formula	symmetry	system	functional	lowest optical phonon at the zone centre (negative if imaginary) [cm⁻¹]
4H hexagonal silver	-	-	EAM (force field)	46.95
wurtzite gallium arsenide	-	[112̄0] axis strained uniaxially by -0.75%	PET-MAD-S 1.6 (machine-learned potential)	64.14
YScN₂	P3̄m1	-	PET-OMat-S (machine-learned potential)	87.20
dhcp Pd	P63/mmc	-	GFN1-xTB (tight binding)	40.14
ordered Si₀.₅Ge₀.₅	Cm	-	GFN1-xTB (tight binding)	76.49
SrAl2NbO6	I-42m	-	SevenNet-l3i5 (machine-learned potential)	-271.1
MoAl3	I4/mmm	-	MACE-MPA-0 (machine-learned potential)	181.7
CaZnO2	Cmmm	-	MACE-MPA-0 (machine-learned potential)	66.98